Simulation summary

crystal	symmetry	case	method	remark	result	experiment
Th2S3-type titanium sesquioxide	-	hafnium at the titanium position (Hf_{Ti}) (site 2 of 2), x_Hf = 6.25%	LMBJ	-	theoretical widest gap near the Fermi level 0.465 eV; theoretical gap between filled and empty levels 0.465 eV	undoped Ti2O3 (corundum, R-3c): band gap = 0.2 eV (298 K)
TaPd3 intermetallic	Pmmn	(100) surface plane, d_slab = 9.1 Å	PBEsol	-	density of states within about 0.2 eV of the Fermi level 0.706 states/eV per atom	-
BaPbHfNbO6	F-43m	-	MACE-MPA-0 (machine-learned potential)	doubtful: the cell and its end members may not have kept one structure	energy of mixing from Ba2HfNbO6 and Pb2HfNbO6 in the Fm-3m structure 0.350 meV/atom	-
Sc2Ag2SnS6	C2/m	(010) surface, 16.7 Å film	HSEsol	-	ionization potential 5.66 eV	-
(010) Pb4Cd2S3Se3 surface	C2/m	d_slab = 18.5 Å	HISS+SOC	doubtful: it includes the strain energy of another functional's geometry	surface energy 0.33 J/m²	-
rhodium aluminum chloride RhAlCl6	-	platinum at the rhodium position (Pt_{Rh}) in a sheet, 1-in-4 replacement	r²SCAN	-	lattice constant a 6.011 Å; height between the outermost atoms 3.030 Å; mean distance from the doped site to its 6 nearest neighbours 2.427 Å; change in area per atom 0.938 %	-
Sn3Ge5Si4	Cm	Sb substituting for Sn (next to 3 Ge and 1 Sn), 1 in 9	LDA	doubtful: it includes the strain energy of another functional's geometry	substitution energy 0.36 eV	-
(11-20) Sr2AsCl surface	R-3m	d_slab = 4.5 Å	HSE06	-	theoretical band gap 1.73 eV	-
(11-20) CsO3Br surface	R3m	d_slab = 16.1 Å	PBEsol+D3	-	ionization potential 6.17 eV	-
Y4S3O4	Amm2	N substituting for O (site 2 of 3), 1 in 12	PBEsol	-	substitution energy 5.63 eV	-
Zr2AgAl intermetallic	P4/mmm	thallium at the aluminum position (Tl_{Al}), 1-in-8 replacement	r2SCAN+SOC	doubtful: it includes the strain energy of another functional's geometry	substitution energy 0.90 eV	-
Au2Ag12In5	C2/m	-	PET-OMat-S (machine-learned potential)	-	bulk modulus 70 GPa	-